Simulation summary

With DFT-PBEsol, we obtain for Mn2Fe3Sb4 (space group P42/m) a crystallographic density D_x of 8.01 g/cc, an energy relative to competing phases of 101 meV per atom and a DOS(E_F) of 0.63 per eV per atom.
In experiments on La2O3 (P-3m1), the density is 6.51 g/cm³ (approximate) and the cohesive energy is 7.052 eV per atom (heats of formation). With r2SCAN+rVV10, we obtain for La2O3 (space group P6_3mc, no. 186) a crystallographic density D_x of 6.62 g/cc, an energy relative to competing phases of 132 meV per atom and an E_coh per atom of 6.99 eV per atom.
Calculations on Mg3Pd4P (space group P4/nmm, no. 129) with DFT-r2SCAN yield a crystallographic density D_x of 6.97 g/cc, an energy relative to competing phases of 135 meV per atom, an E_coh per atom of 3.68 eV per atom and a DOS(E_F) of 0.44 per eV per atom.
With DFT-r2SCAN, we obtain for RbAuSn15Te15 (space group P1, no. 1) a crystallographic density D_x of 6.27 g/cc, an energy relative to competing phases of 30 meV per atom and an E_coh per atom of 3.00 eV per atom.
With DFT-r2SCAN, we obtain for KMo14Se4 (space group P4/mmm, no. 123) a crystallographic density D_x of 8.09 g/cc, an energy relative to competing phases of 214 meV per atom, an E_coh per atom of 4.88 eV per atom and a DOS(E_F) of 0.49 per eV per atom.
With r2SCAN+rVV10, we obtain for Cs4NaBiNbO3 (space group Cmc2_1, no. 36) a crystallographic density D_x of 3.99 g/cc, an energy relative to competing phases of 178 meV per atom, an E_coh per atom of 3.73 eV per atom and a DOS(E_F) of 0.42 per eV per atom.
With DFT-r2SCAN, we obtain for Hg5Ga6O14 (space group Cmc2_1, no. 36) a crystallographic density D_x of 7.87 g/cc, an energy relative to competing phases of 99 meV per atom and an E_coh per atom of 3.68 eV per atom.
With HSEsol, we obtain for Ag15Cd8Ge8BCSe31 (space group P1, no. 1) a crystallographic density D_x of 5.84 g/cc.
With r2SCAN+rVV10, we obtain for Sc4Zr9S24 (space group P-31m, no. 162) a crystallographic density D_x of 3.46 g/cc, an energy relative to competing phases of 30 meV per atom and an E_coh per atom of 5.78 eV per atom.
Calculations on TcAs23Te24Se24 (space group P1, no. 1) with r2SCAN+rVV10 yield a crystallographic density D_x of 5.47 g/cc, an energy relative to competing phases of 59 meV per atom, an E_coh per atom of 2.84 eV per atom and a DOS(E_F) of 0.00 per eV per atom.
Calculations on Nb2SiBAs2 (space group P-4m2, no. 115) with DFT-r2SCAN yield a crystallographic density D_x of 6.99 g/cc, an energy relative to competing phases of 197 meV per atom, an E_coh per atom of 5.38 eV per atom and a DOS(E_F) of 0.25 per eV per atom.
Calculations on RbMnZnAs2 (space group Cccm, no. 66) with DFT-r2SCAN yield a crystallographic density D_x of 4.78 g/cc, an energy relative to competing phases of 17 meV per atom, an E_coh per atom of 2.77 eV per atom and a DOS(E_F) of 0.17 per eV per atom.
Calculations on Mn2Sc3AlO8 (space group P213) with r2SCAN+U yield a crystallographic density D_x of 4.07 g/cc and an energy relative to competing phases of 68 meV per atom.
Calculations on ZnIn2SnN4 (space group Pc, no. 7) with r2SCAN+rVV10 yield a crystallographic density D_x of 6.78 g/cc, an energy relative to competing phases of 3 meV per atom and an E_coh per atom of 3.85 eV per atom.
With DFT-r2SCAN, we obtain for LaYTeO6 (space group P2_12_12_1, no. 19) a crystallographic density D_x of 5.83 g/cc, an energy relative to competing phases of -6 meV per atom and an E_coh per atom of 5.81 eV per atom.
With DFT-r2SCAN, we obtain for MgRuSb (space group F-43m, no. 216) a crystallographic density D_x of 6.90 g/cc, an energy relative to competing phases of 201 meV per atom, an E_coh per atom of 3.68 eV per atom and a DOS(E_F) of 0.61 per eV per atom.